Simulation summary

compound & space group & system & functional & remark & γ_surf [J/m^2] \\
\hline
NbSiO4 & Pmmn & (111) face & r²SCAN & may be polar & 1.4 \\